r2SCAN on r2SCAN+rVV10 geometries gives a free-standing (-111) film of 3 cation layers cut from monoclinic (P21/c) Hf0.5Zr0.5O2 (Hf and Zr in alternate planes, with 4 H2O taken up on each face per 44 Å² cell) (remark: not checked against measurements) an energy relative to the bulk monoclinic (P21/c) phase and free H2O at 0 K of -193.1 meV per cation. r2SCAN+rVV10 gives a free-standing (001) film of 6 cation layers cut from monoclinic (P21/c) HfO2 (with 1 H2O taken up on each face per 26 Å² cell) (remark: not checked against measurements) an energy relative to the bulk monoclinic (P21/c) phase and free H2O at 0 K of 171.7 meV per cation. LDA on r2SCAN+rVV10 geometries predicts that a vacuum-separated ZrO₂ (011) slab containing 8 cation planes and constructed from the antipolar orthorhombic structure (space group Pbca) (Miller indices referred to a 10.1 × 5.3 × 5.1 Å cell, 3 H₂O adsorbed per 74 Å² surface cell on each side) (remark: not checked against measurements) has an energy relative to the bulk monoclinic (P21/c) phase and free H2O at 0 K of 168.1 meV per cation and an energy of the crystal that it was cut from relative to the bulk monoclinic (P21/c) phase of 26.4 meV per cation.